Computed values

SrMg2ScAu4 (R-3m), neutral Sr vacancy, 32-atom cell; SCAN; density of states within about 0.4 eV of the Fermi level: 0.525 states/eV per atom
V-phase Sc2AlSi2, neutral missing Si atom, 30-atom supercell; DFT-r2SCAN; density of states within about 0.4 eV of the Fermi level: 0.417 states/eV per atom
MgWPt2 (P4/mmm); rVV10; density of states within about 0.4 eV of the Fermi level: 0.501 states/eV per atom
HfZr3NbN5 (Cm); DFT-HSE06; density of states within about 0.4 eV of the Fermi level: 0.274 states/eV per atom
2H-NbS2 (P63/mmc), Se substituting for Nb, 1 in 8; rVV10 (remark: doubtful: the cells may differ in a second way, such as a distortion that only some of them made, so their differences needn't come from the stated change); density of states within about 0.4 eV of the Fermi level: 0.577 states/eV per atom
MgZr2N3 (Pnma), Sn at the Mg position, substitution level 1/8; DFT-r2SCAN; density of states within about 0.4 eV of the Fermi level: 0.173 states/eV per atom
Mg6LaSc (P4/mmm), Nb at the Sc position, substitution level 1/4; DFT-HSE06; density of states within about 0.4 eV of the Fermi level: 0.446 states/eV per atom
Sc7P3 (P63mc), neutral missing P atom, 40-atom supercell; DFT-PBEsol; density of states within about 0.4 eV of the Fermi level: 1.073 states/eV per atom
YUO4 (I41/amd); vdW-DF2 (remark: doubtful); density of states within about 0.4 eV of the Fermi level: 0.642 states/eV per atom; spin polarisation near the Fermi level: 80.74 %
PtPdCu6 (P4/mmm), neutral Pt vacancy, 32-atom cell; r2SCAN+SOC; density of states within about 0.4 eV of the Fermi level: 0.366 states/eV per atom
CoPtNi2Al4 (I4/mmm), neutral missing Al atom, 32-atom supercell; DFT (LDA); density of states within about 0.4 eV of the Fermi level: 0.537 states/eV per atom; spin polarisation near the Fermi level: -4.10 %; net spin moment of the cell: 2.145 μB; largest spin moment on one atom: 0.475 μB
Ca2NbPt3Ge4 (P-4m2); DFT-HSE06; density of states within about 0.4 eV of the Fermi level: 0.342 states/eV per atom
MgLa2Y (C2/m), Cd at the Mg position, substitution level 1/8; r2SCAN+SOC; density of states within about 0.4 eV of the Fermi level: 1.175 states/eV per atom
NbW2CrN2 (P4mm); SCAN+rVV10; density of states within about 0.4 eV of the Fermi level: 0.325 states/eV per atom; spin polarisation near the Fermi level: 5.91 %; largest spin moment on one atom: 2.080 μB
PtAuB2 (F222); LAK; density of states within about 0.4 eV of the Fermi level: 0.273 states/eV per atom
CaPd3Si2 (Imm2), Ge at the Si position (site 2 of 2), substitution level 1/12; DFT-PBEsol; density of states within about 0.4 eV of the Fermi level: 0.376 states/eV per atom
FeCoP4 (P2/m), B at the P position (next to 2 Co, 1 Fe and 1 P), substitution level 1/16; DFT-r2SCAN; density of states within about 0.4 eV of the Fermi level: 0.174 states/eV per atom; spin polarisation near the Fermi level: 11.84 %; net spin moment of the cell: 1.884 μB; largest spin moment on one atom: 0.517 μB
SrRh2B2N (I4/mmm), neutral missing B atom, 30-atom supercell; DFT-r2SCAN; density of states within about 0.4 eV of the Fermi level: 0.458 states/eV per atom
In4Ga2N5As (P1), neutral missing N atom (site 4 of 5), 24-atom supercell; DFT-HSE06; density of states within about 0.4 eV of the Fermi level: 0.157 states/eV per atom
La3Y2Sn3 (P63/mcm), neutral native Y interstitial, 32-atom supercell; HISS; density of states within about 0.4 eV of the Fermi level: 0.672 states/eV per atom
TiV2Sn (P42/mmc), neutral vanadium-on-Ti antisite defect, 32-atom supercell; DFT-r2SCAN; density of states within about 0.4 eV of the Fermi level: 1.265 states/eV per atom
PtSTe (C2/m), neutral O interstitial, 36-atom supercell; r2SCAN+D3(BJ)-ATM; density of states within about 0.4 eV of the Fermi level: 0.212 states/eV per atom
CaLa2CoO6 (R-3), Zr at the La position, substitution level 1/8; DFT-PBEsol; density of states within about 0.4 eV of the Fermi level: 0.414 states/eV per atom; spin polarisation near the Fermi level: -73.56 %; net spin moment of the cell: 3 μB; largest spin moment on one atom: 0.625 μB
Rh2NiZn3 (P-3m1), Ga at the Zn position (next to 1 Ni, 7 Rh and 6 Zn), substitution level 1/18; DFT-r2SCAN; density of states within about 0.4 eV of the Fermi level: 0.390 states/eV per atom